First-principles data

Ba2YTaO6 (I4/m), partner: Al(001), face: (0 0 1) | DFT (r2SCAN) | W_adh with Al(001) (DFT, r²SCAN) 0.73 J/m^2 | wetting ratio with the aluminum (001) surface calculated using the r²SCAN meta-GGA 0.34